At the HSE06//r2SCAN+rVV10 level, the reaction O(surface) + 2 HCl(g) → 2 Cl(surface) + H2O(g) on initially clean m-ZrO2(001) after O → 2 Cl exchange at 2.8 O/nm² (rearranged structure) (1.07 nm² slab cell) (remark: not checked against measurements; a rebuilt layer, which a real surface needn't reach) shows a mean energy of reaction for building up this coverage from zero of -1.61 eV and a mean reaction energy between 0.9 nm⁻² and this coverage of -1.13 eV.

According to RPBE//r2SCAN+rVV10, the reaction O(surface) + Br2(g) → 2 Br(surface) + 1/2 O2(g) on initially bare rutile-phase SnO2(110) with O replaced by Br (2 Br per O) at an areal density of 4.7 O nm⁻² (1.29 nm² slab cell) (remark: not checked against measurements; sensitive to the slab's thickness) has a mean energy of reaction for building up this coverage from zero of 0.97 eV.

At the RPBE//r2SCAN+rVV10 level, the reaction 1/2 O2(g) → O(surface) on Ge(100)-(2×1) with singly Cl-capped dimer atoms and 12.5 O/nm² adsorbed (1.28 nm² slab cell) (remark: r2SCAN+rVV10 missed its lab check on metals; a rebuilt layer, which a real surface needn't reach) shows a mean energy of reaction for building up this coverage from zero of -2.06 eV and a mean reaction energy between 6.2 nm⁻² and this coverage of -2.17 eV.

According to RPBE//r2SCAN+rVV10, the reaction S(g) → S(surface) on clean TiN(100) surface after uptake of 1.4 S atoms/nm² (0.71 nm² slab cell) (remark: not checked against measurements; a rebuilt layer, which a real surface needn't reach) has a mean energy of reaction for building up this coverage from zero of -3.65 eV.

At the HSE06//r2SCAN+rVV10 level, the reaction HBr(g) → HBr(surface, split or whole) on initially clean (1-102) facet of α-phase Al2O3 with HBr adsorbed to a surface density of 6.6 × 10¹⁴ molecules/cm² (1.22 nm² slab cell) (remark: not checked against measurements; a rebuilt layer, which a real surface needn't reach) shows a mean energy of reaction for building up this coverage from zero of -1.39 eV and a mean reaction energy between 4.1 nm⁻² and this coverage of -0.84 eV.

According to r2SCAN+rVV10, the reaction HF(g) → F(surface) + 1/2 H2(g) on initially bare Rh(111), after adsorbing 5.4 F per nm² (0.75 nm² cell) (remark: this method missed its lab check; r2SCAN+rVV10's magnetism here may be an artefact) has a mean energy of reaction for building up this coverage from zero of 0.00 eV.

At the r2SCAN+rVV10 level, the reaction H(g) → H(surface) on β-Si3N4(10-10) after adsorption of 1.5 hydrogen atoms per nm² on the clean surface (1.32 nm² slab cell) (remark: not checked against measurements) shows a mean energy of reaction for building up this coverage from zero of -3.96 eV.

At the rev-vdW-DF2//r2SCAN+rVV10 level, the reaction H(g) → H(surface) on H-covered Ru(10-10) at a coverage of 8.7 H atoms/nm², starting from the clean surface (0.92 nm² slab cell) (remark: r2SCAN+rVV10 missed its lab check; its electronic state is in doubt; r2SCAN+rVV10's magnetism here may be an artefact) shows a mean energy of reaction for building up this coverage from zero of -3.01 eV.